compound, space group, system, functional, remark, result
pristine Cu(111), -, "reaction RuO4 → RuO4* (between the inhibitors) at a full inhibitor layer of butanoic acid (bound by nPrCOOH → C4H7O2* + ½ H2; 6.1 per nm²), less one molecule per cell,, supercell area of 1.48 nm²", optB88-vdW//r2SCAN+rVV10, "not checked against measurements; the adsorbed precursor is ionized, so this holds only at about one per cell; the inhibitors move aside, over an unknown barrier; the top may be a constrained point on the way into the layer", barrier height measured from the adsorbed state 0.25 eV
monoclinic HfO2, P21/c, "Mg on Hf's site next to N on O's site, charge +2, spin 1/2, on the O site with 3 Hf at a mean 2.08 Å, about C1 symmetry, nucleus: O with 1 N at 1.36 Å and 2 Hf at 2.15 to 2.26 Å, 1.36 Å from the atom with the most spin", HSE06, -, isotropic hyperfine interaction with the oxygen-17 nucleus -11.8 MHz; b(¹⁷O) in A∥ = a + 2b -23.7 MHz; eQV_zz/h at the ¹⁷O nucleus -11.8 MHz; asymmetry parameter of the electric-field-gradient (EFG) tensor 0.54; spin density integrated over the atom's Voronoi cell 0.130 electrons; spin-up minus spin-down s occupation in the atom's PAW sphere 0.002 electrons
interstitial H inside the layer in free-standing monolayer 2H-WSe2, -, -, HSE06, "such sites, shapes and spins missed their lab check", "total magnetic moment (spin only) in charge state -1 2 μ_B; nearest-neighbor distance of the H atom (to W) in the -1 charge state 1.74 angstrom; H Bader charge, charge state -1 -0.25 e"
"clean Si(001)-2×1, strained by −3.0% in its plane", -, "reaction GeH4(g) → GeH3* + H* (dissociative adsorption) at the two atoms of one dimer (bare Si and bare Si), 2.22 nm² cell", transition-state theory on HSE06-D3(BJ)//r2SCAN+rVV10, r2SCAN+rVV10 missed its lab check on barriers, "decadic logarithm of the rate per available site in 1/s, from the gas phase over the barrier, at 1 Torr and 400 °C 3.6; decadic logarithm of the rate per available site in 1/s, from the gas phase over the barrier, at 1 Torr and 600 °C 3.5; decadic logarithm of the rate per available site in 1/s, from the gas phase over the barrier, at 1 Torr and 800 °C 3.5; decadic logarithm of the rate per available site in 1/s, from the gas phase over the barrier, at 1 Torr and 1000 °C 3.5; log10 k (s⁻¹) for barrier crossing from the adsorbed state, 400 °C 9.2; log10 k (s⁻¹) for barrier crossing from the adsorbed state, 600 °C 9.8"
"In-Ga-Zn oxide (amorphous, 1:3:2 metal atomic ratio)", -, "Ga atom (bonded to 4 O at 1.81 to 1.93 Å), melt-quench model no. 3, without defects", r2SCAN, such values missed their lab check; a learned potential made the glass, C_Q(⁷¹Ga) 20.5 MHz; EFG tensor asymmetry 0.56
Pd5ZnSe, P4/mmm, r2SCAN structure, LAK + Boltzmann transport with a constant mean free path, not checked against measurements, "[ρ(B) − ρ(0)]/ρ(0) (orbital, B ⊥ J, mean of three axes, Bλ = 100 T nm) 2.5 %; [ρ(B) − ρ(0)]/ρ(0) (orbital, B ⊥ J, mean of three axes, Bλ = 1000 T nm) 55 %; longitudinal orbital magnetoresistance Δρ/ρ at Bℓ = 100 T nm, averaged over three axes 0.81 %; longitudinal orbital magnetoresistance Δρ/ρ at Bℓ = 1000 T nm, averaged over three axes 17 %"
beta-gallia, -, "titanium-vacancy pair (Ti_Ga–Vac_Ga), charge 0, spin 1, on the Ga site with 4 O at a mean 1.84 Å and the Ga site with 4 O at a mean 1.84 Å, about C2h symmetry, nucleus: Ga with 4 O at 1.83 to 1.88 Å, 3.25 Å from the atom with the most spin, mean of 4 alike", PBEsol on HSE06 geometries, the isotropic part lacks core polarization, Fermi contact term for ⁶⁹Ga -2.47 MHz; anisotropic part (A∥ − a_iso)/2 of the ⁶⁹Ga hyperfine interaction 0.19 MHz
amorphous Al2O3 with 7.2 HCl nm⁻² adsorbed on the clean surface, -, cell area 1.11 nm², r2SCAN+rVV10, "a rebuilt layer, which a real surface needn't reach; one patch of a glass that a learned potential made", mean Bader charge of added H bonded to 1 O 0.62 e; mean H-O bond distance for added H coordinated to 1 O 0.981 angstrom
"surface reaction Al(C2H5)Cl2_ads → Al(C2H5)Cl_ads + Cl_ads on NiAl(110), Al/Ni termination", -, -, RPBE//rev-vdW-DF2, this method puts whole depositions too far uphill, reaction energy at infinite separation of the adsorbed species 0.38 eV
transition state for WCl5 + Si(NH2)4 → W(NHSi(NH2)3)Cl4 + HCl in the gas phase, -, "doublet path, step 2 of 2; second reactant: a molecular model of an amino group; surface modeled: silicon nitride", ωB97X-V, "another of the model's groups binds in the highest saddle, which may lie too low", W–Cl separation for the bond that undergoes scission in the reaction 4.08 angstrom; tungsten-chlorine bond order from Mayer analysis for the bond that the reaction breaks 0.07; H–N separation for the bond that undergoes scission in the reaction 1.09 angstrom; hydrogen-nitrogen bond order from Mayer analysis for the bond that the reaction breaks 0.70; r_W–N (bond formed during the reaction) 2.16 angstrom; Mayer bond order (MBO) of the W–N bond created during the reaction 0.70
thiophene adsorbed on amorphous Si3N4 with 4.3 NH2 and 4.3 NH per nm², -, "coverage 0.86 per nm², intact", r2SCAN+rVV10, "one small patch, and a learned potential made the glass; the surface is metastable, as it has a lower form", shortest adsorbate-surface S(ads)···H(surf) contact (non-bonded) 2.83 angstrom
gaseous Ge2H4⁻, -, "doublet, anion of: digermene", ωB97X-D3(BJ), -, ZPE correction 0.732 eV; lowest harmonic vibrational frequency 187 cm^-1; highest harmonic vibrational frequency 1927 cm^-1
"titanium-doped tetragonal-phase Hf0.5Zr0.5O2 (P42/nmc), doping level 12.5% of cation sites", -, "epitaxial constraint: polar phase (111), biaxial strain 0%, orientation of lowest energy for this phase, 1 SQS, Hf14Zr14Ti4O64", r2SCAN+rVV10, "this method missed its lab check; the tetragonal cell is distorted, and is tetragonal only on average", "one third of the trace of the static dielectric tensor at fixed strain 54.7; static permittivity normal to the film at fixed strain, with its fourfold axis at about 55° to the film's normal 63.4; lowest eigenvalue of the clamped static dielectric tensor 19.3; second-largest principal static permittivity at constant strain 50.0; largest principal static relative permittivity ε^S 94.7"
4H-SiC, P63mc, "F on C's site next to P on Si's site, 4H polytype, charge +1, spin 1/2, on the hexagonal site of Si and the quasi-cubic site of C, about C1 symmetry, nucleus: Si with 4 C at 1.88 to 1.90 Å, 2.96 Å from the atom with the most spin", HSE06, the isotropic part lacks core polarization, weakest principal silicon-29 hyperfine coupling -22.2 MHz; middle principal silicon-29 HFC value by magnitude -23.4 MHz; ²⁹Si A-tensor eigenvalue of greatest magnitude -28.8 MHz
gaseous Si(CF3)2, -, name: bis(trifluoromethyl)silicon, ωB97M-V//ωB97X-D3(BJ), -, weight of Si-centered 3p orbitals in the relaxed anion's excess-electron orbital 88 %; weight of F-centered 2p orbitals in the relaxed anion's excess-electron orbital 5 %; weight of C-centered 2p orbitals in the relaxed anion's excess-electron orbital 5 %; RMS radius of the excess-electron orbital in the relaxed anion 1.8 angstrom
bare W(110), -, "reaction HfCl4 → HfCl3* + Cl* at a full inhibitor layer of 2,2,6,6-tetramethyl-3,5-heptanedione (enol) (bound by Hthd → C11H19O2* + ½ H2; 1.3 per nm²), 1.48 nm² cell, gas at 10 Pa", transition-state theory on optB88-vdW//r2SCAN+rVV10, "not checked against measurements; from a constrained structure, not a true saddle; the top may be a constrained point on the way into the layer; with estimated vibrations", "Arrhenius E_a of the reaction from the adsorbed state at 250 °C 0.87 eV; lg(k/s⁻¹) for the reaction starting from the adsorbed state, 250 °C 3.8; log10 of the rate constant of the reverse reaction in s⁻¹ at 250 °C 1.1; lg of the reactive collision probability at the surface at 250 °C -8.4"